Calculated properties

## wurtzite aluminum nitride, B–C defect pair (B(Al)–C(N)), charge 0, C1 but nearly Cs symmetry
PBEsol at r²SCAN's lattice results
bond length B-C (at the defect): 1.645 Å

## reaction of the silicon oxynitride model cluster Si(OSiH₃)(NH₂)₂-NHSiH₃ with H₃PO₄ and H₃O⁺ in water to break the Si–N bond, 3 further explicit waters, etchant at 1 mol/L, its parts already together, associative path
PBE0-D3(BJ)/SMD//B3LYP-D4 results
remark: this method missed its lab check
Gibbs energy of the third intermediate relative to the separated reactants (adduct, 25 °C): -63.1 kJ/mol
Gibbs energy of the fourth transition state relative to the separated reactants (Si-O breaks, 25 °C): -37.9 kJ/mol
Gibbs energy of the fourth intermediate relative to the separated reactants (adduct, 25 °C): -67.4 kJ/mol
Gibbs energy of the fifth transition state relative to the separated reactants (H transfer, 25 °C): -68.4 kJ/mol
Gibbs energy of the fifth intermediate relative to the separated reactants (adduct, 25 °C): -67.4 kJ/mol
Gibbs energy of the sixth transition state relative to the separated reactants (Si-O forms, 25 °C): -38.4 kJ/mol

## 0.25 ML O(fcc)/Ir(111)-(2×2), C atom (in C7H9; bonded to H and 2 C; C-C 1.39 to 1.40 Å) of the adsorbed product of the step Ru(EtCp)2 → Ru(EtCp)* + EtCp*, coverage 0.98 per nm²
RPBE ΔSCF on r²SCAN+rVV10 geometries results
remark: its lab check passed, but had no case like this; the product may have lower forms
core-level C 1s binding energy (from the Fermi level, calibrated to one measured line): 283.73 eV

## amorphous In₂O₃, O atom (bonded to 4 In; 2.79 Å from the defect) at an O vacancy (charge 0; the missing O was bonded to 4 In; nearest metals In at 1.7 Å, In at 2.0 Å, In at 2.3 Å, In at 2.7 Å and In at 3.4 Å)
LAK on r²SCAN geometries results
remark: such values missed their lab check; a learned potential made the glass
quadrupole coupling C_Q of ¹⁷O: -1.09 MHz

## diamond-cubic germanium, B–O defect pair (B(Ge)–Oᵢ), at the measured lattice, charge -1, C1 but nearly Cs symmetry, local vibrational mode: the 3rd highest of 5, mainly a stretch of Ge-B
RPBE results
harmonic wavenumber (64-site cell, one k-point): 559 cm-1

## beta-gallium oxide (space group C2/m), Ti–Zn defect pair (Ti(Ga)–Zn(Ga)), charge +1, spin 1/2, on the Ga site with 4 O at a mean 1.84 Å and the Ga site with 6 O at a mean 2.00 Å, about C1 symmetry
hybrid DFT (HSE06) results
net spin on all the Ga atoms: -0.02 electrons
net spin on all the O atoms: 1.02 electrons
net spin on all the Ti atoms: 0.00 electrons
net spin on all the Zn atoms: 0.00 electrons

## a-GeSe, reaction Ge-Ge + H2S → Ge-SH + H-Ge of one molecule with one Ge-Ge bond, at one 2.6 Å bond picked as typical, with the attacked Ge bonded to 3 Se and 1 Ge, and the leaving Ge to 2 Se and 1 Ge at angles of 94° and 103° to the bond, with the molecule beside it, before it reacts
r²SCAN+rVV10 results
remark: a learned potential made the glass; other bonds change too
Bader charge of the attacked Ge: 0.65 e
Bader charge of the leaving Ge: 0.56 e
Bader charge of the molecule's S: -0.22 e
Bader charge of the transferred H: 0.12 e

## fluorine-modified monoclinic HfO₂(-111) (formerly bare, O substituted by 2 F, 3.1 per nm²), recoil ejection of Hf from the surface, kick along the outward normal to the Hf atom, which has 4 Hf-O and 3 Hf-F bonds to the surface and lies 1.78 Å below the highest atom, 1.31 nm² cell at 0 K, one trajectory after a recoil of 23.71 eV, the departing fragment being the kicked atoms with any ligands that hung on them, less any that have broken away
r²SCAN molecular dynamics results
force pulling the departing fragment back (at 120.14 fs): 0.24 eV/Å
force pulling the departing fragment back (at 169.47 fs): -1.16 eV/Å
force pulling the departing fragment back (at 212.8 fs): 0.28 eV/Å
force pulling the departing fragment back (at 254.72 fs): 5.56 eV/Å

## clean Pd(111), ordered monolayer of the phosphonic acid C12H27O3P (R-PO(OH)2 → RPO3H* + ½ H2, R = dodecyl), 3.81 molecules per nm², 1 per cell
rev-vdW-DF2 results
remark: this kind of calculation missed its lab check; r2SCAN+rVV10's magnetism here may be an artefact; such changes were mostly too negative
change in work function on coating: -1.21 eV

## tetragonal iridium oxide (space group P4₂/mnm), Rh diffusing by the vacancy mechanism, on Ir's site, paired with a vacancy of Ir
RPBE on r²SCAN geometries results
remark: not checked against measurements
solute-vacancy binding energy (positive if they attract): 0.01 eV

## zinc blende indium phosphide, N–vacancy defect pair (N(P)–v(In)), charge -3, C3v symmetry, local vibrational mode: the highest of 2, 2-fold degenerate
DFT (r2SCAN) results
harmonic wavenumber: 578 cm-1
harmonic wavenumber (64-site cell, one k-point): 580 cm-1
harmonic wavenumber (¹⁵N in place of ¹⁴N at the defect's N): 559 cm-1

## amorphous In-Ga-Zn oxide (In:Ga:Zn = 2:3:1), O atom (bonded to 2 In and 2 Ga; to 1 In and 2 Ga without the defect; 2.95 Å from the defect) at interstitial H (charge -1; as a hydroxyl; nearest metals In at 2.6 Å, Ga at 2.8 Å, In at 2.9 Å, Ga at 3.0 Å and In at 3.1 Å)
DFT (r2SCAN) results
remark: not checked against measurements; a learned potential made the glass; metals trap two of the electrons, and in HSE06 such forms are almost never as stable as charge +1; includes a lasting rearrangement of the glass; without the cell's charged background, about 0.2 eV higher per unit of positive charge; with the core hole its sign may differ
initial-state O 1s binding-energy shift (relative to its element's mean in the defect-free film): 0.73 eV
initial-state O 1s binding-energy shift (relative to the same atom without the defect): 0.79 eV

## TaSi2 (space group P6222), Nb migration by the vacancy mechanism, on Ta's site, paired with a vacancy of Ta, rich limits set by the pure elements or spontaneous vacancies, ignoring other compounds
RPBE on r²SCAN geometries results
remark: the same calculation in r2SCAN missed its lab check; an upper bound; diffusion in real samples may be far faster
activation energy of diffusion with equilibrium vacancies (Ta-rich): 8.27 eV
activation energy of diffusion with equilibrium vacancies (Si-rich): 6.94 eV

## α-cristobalite SiO₂(101) surface with 4.9 single silanols/nm², etch step (*NH)SiF3 + H2O(g) → *NH2 + SiF3(OH)(g) (H2O breaking the last Si-N back bond), 1.63 nm² cell
HSE06-D3(BJ)//r²SCAN+rVV10 with a CCSD(T) cluster correction results
remark: not checked against measurements; the reference surface relaxed to a lower form
adsorption energy before reaction (negative if bound): -0.66 eV
reaction energy (from the separated reactants to the separated products): 0.02 eV
reaction energy (from the separated reactants to the adsorbed products, before desorption): -0.92 eV

## H/Si(110) (H-capped everywhere but the reacting site), band of the Si-H stretch of SiH bonded to Ge and two Si (one mode per cell) beside the reacting site before the step B2H6(g) → BH3* + BH3(g) (at two bonded surface atoms (bare Ge and bare Ge)), 1.3 nm² cell
DFT (PBEsol) results
mean length of the stretching bonds: 1.513 Å

## bare MgO(100) surface, band of the rock of CH3 bonded to Mg and Si (mixed with the rock of CH3 bonded to Si; the lower in wavenumber of 2 such; 2 modes per cell) at the reacting site after the step SiMe3(NMe2) → SiMe3* + NMe2*, 1.4 nm² cell
r²SCAN+rVV10 results
remark: such values missed their lab check in r2SCAN+rVV10; the product may have lower forms
harmonic wavenumber (intensity-weighted mean): 697 cm-1